Calculated properties

formula & method & remark & Si-F separation at the saddle point for the dissociating bond [Å] & TS imaginary mode frequency with a frozen slab (absolute value) [1/cm] & total net Bader charge of the adsorbed species in the TS geometry [e] & zero-point vibrational energy correction to the forward reaction barrier [eV] \\
\hline
splitting of chemisorbed SiF2I2 into adsorbed SiFI2 and a fluorine adatom on Si-terminated WSi2(112) with the tetragonal structure & rev-vdW-DF2 & a lower path, on which other bonds change too, may exist & 1.86 & 129 & -0.63 & -0.05 \\